Compound	System	Theory	Remark	Result
Al vacancy in the interfacial region of pseudomorphic Al0.25Ga0.75N on GaN(0001)	1.0 Å from interface 2 into the Al0.25Ga0.75N facing the N-polar (000-1) face of GaN, bonded to 4 N	HSE06	one site in one model; this method missed its lab check	isotropic part of the 14N hyperfine tensor at the atom with the largest spin, charge state 0 12.7 MHz
an N dangling bond (backed by two Si and one Ga) with added F near the interface of Si3N4 on the polar faces of GaN	1.1 Å into the amorphous Si3N4 from interface 1, the Ga face, (0001), of GaN against Si3N4	HSE06	one site in one model; the passivant doesn't stay bonded at the defect; the defect moves or rebonds away from this site; this method missed its lab check	isotropic part of the 14N hyperfine tensor at the atom with the largest spin, charge state -1 36.6 MHz
an Al vacancy near the interface of pseudomorphic Al0.5Ga0.5N on GaN(0001)	3.5 Å into the Al0.5Ga0.5N from interface 2, the N face, (000-1), of GaN against Al0.5Ga0.5N, at a site bonded to 4 N	HSE06	one site in one model; this method missed its lab check	isotropic part of the 14N hyperfine tensor at the atom with the largest spin, charge state -2 35.9 MHz